Calculated properties

r2SCAN+rVV10 run on silicon (100) surface in the 2×1 reconstruction with one hydrogen atom at each end of every dimer, etch step Br2(g) → Br (on a further Si) + Br (on a further Si), with the surface's Si-Si parted, and Si-H formed (the first reaction of Br2 near the Si-Si back bond of (*Si)SiBr3; once the site has reacted with 2 HBr), A_cell = 1.18 nm² finished: zero-point correction to the activation barrier (from the adsorbed state) = 0.01 eV, zero-point correction to the transition-state energy (relative to the separated reactants) = 0.02 eV, zero-point correction to the adsorption energy before reaction = 0.01 eV, zero-point correction to the reaction energy (from the separated reactants to the product) = 0.02 eV
r2SCAN+rVV10 run on low-cristobalite SiO2(101) with 4.9 NH2 per square nanometre, etch step (*O)3Si(NH2) + HF(g) → (*O)2SiF(NH2) + *OH (HF breaking the Si-O back bond, with a neighbouring group of the surface as the proton's relay), A_cell = 1.63 nm² (remark: the surface is metastable, as it has a lower form) finished: zero-point correction to the activation barrier (from the adsorbed state) = 0.03 eV, zero-point correction to the transition-state energy (relative to the separated reactants) = 0.10 eV, zero-point correction to the adsorption energy before reaction = 0.07 eV, zero-point correction to the reaction energy (from the separated reactants to the product) = 0.07 eV